Computed values

## adsorbate-free RuAl(110), ordered monolayer of the phosphonic acid C6H7O3P (R-PO(OH)2 → RPO3* + H2, R = phenyl)
r²SCAN+rVV10 on rev-vdW-DF2 geometries results
remark: this kind of calculation missed its lab check; r2SCAN+rVV10's magnetism here may be an artefact; at one density or more, the molecules pull a cation off the surface, and may etch it
coverage Γ with the lowest energy per adsorbed molecule (3.19 or 3.99): 3.19 molecules/nm²

## bare β-Ga2O3(010), ordered monolayer of the carboxylic acid C7H6O2 (R-COOH → RCOO* + H*, R = phenyl, H* on a surface anion)
BEEF-vdW on rev-vdW-DF2 geometries results
remark: this kind of calculation missed its lab check
surface coverage that minimizes the energy per molecule (out of 1.46, 2.91 and 4.37): 1.46 molecules/nm²